Within r2SCAN+rVV10//rev-vdW-DF2, H$_2$ on Ru(0001) + 3.1 Me-amd/nm² precoverage (1.59 nm² cell, Me-amd: N,N'-dimethylacetamidinate) (remark: the same calculation in rev-vdW-DF2 missed its lab check on clean surfaces; an adsorbed state may be short-lived; it may split as it lands; the clean surface's cell may differ in width) is found to have a change in adsorption energy from the clean surface (positive if weaker) of 0.19 eV. Within r2SCAN, an O atom (bonded to 3 In and 1 Ga; 3.33 Å from the defect) at an O vacancy with one H 3.3 Å away (charge -1; as H on metal; the missing O was bonded to 2 Ga and 1 Zn; the metals nearest to the vacant site are Ga at 1.6 Å, In at 2.0 Å, Ga at 2.2 Å, Zn at 3.3 Å and In at 3.7 Å) in amorphous In-Ga-Zn oxide (In:Ga:Zn = 10:1:1) (remark: not checked against measurements; a learned potential made the glass; it may ionize in a larger cell; metals trap two of the electrons, and in HSE06 such forms are almost never as stable as charge +1; includes a lasting rearrangement of the glass; without the cell's charged background, about 0.2 eV higher per unit of positive charge; with the core hole its sign may differ) is found to have an initial-state O 1s binding-energy shift (relative to its element's mean in the defect-free film) of 0.59 eV and an initial-state O 1s binding-energy shift (relative to the same atom without the defect) of 0.15 eV. Within RPBE//rev-vdW-DF2, CH$_3$NH$_2$_ads → CH$_2$NH$_2$_ads + H_ads on silicon-terminated Mo$_5$Si$_3$(110) (remark: not checked against measurements) is found to have a reaction energy (each species adsorbed separately) of 0.01 eV. F on O's site next to W on Hf's site in HfZrO4 (Pc) (polar orthorhombic phase, Hf and Zr in alternate (001) planes, charge -1, spin 1, on the O site with 2 Hf and 1 Zr at a mean 2.11 Å, about C1 symmetry, nucleus: W with 5 O at 2.05 to 2.25 Å, 1 F at 2.32 Å and 1 Zr at 2.81 Å, part of the defect and with the most spin) was studied in PBEsol on HSE06 geometries (remark: transition-metal guests' couplings missed their lab check; much of the isotropic part may be the PAW potential's error; the PAW potential made test molecules' isotropic parts too large; the orbital term is left out, and may be large; the isotropic part lacks core polarization), where its isotropic ¹⁸³W hyperfine coupling a equals -81.4 MHz.